{"compound": "FePt2Cu", "space_group": "P4/mmm", "method": "r2SCAN", "computed E_gap [eV]": 0.0}
{"compound": "VFeCoO5", "space_group": "Pnma", "method": "r2SCAN", "largest atomic magnetic moment [Bohr magnetons]": 3.82, "saturation magnetisation μ_0M_s [T]": 0.00, "lowest energy among non-FM spin configurations, referenced to FM [meV per magnetic atom]": -92}
{"compound": "W2Cr2O9", "space_group": "C2/c", "method": "r2SCAN", "D_calc [g/cm3]": 7.23, "decomposition energy (negative if stable) [meV atom⁻¹]": 68, "cohesive energy [eV atom⁻¹]": 6.03}
{"compound": "PtSr2PI", "space_group": "R3m", "method": "r²SCAN+rVV10", "incompressibility [GPa]": 47}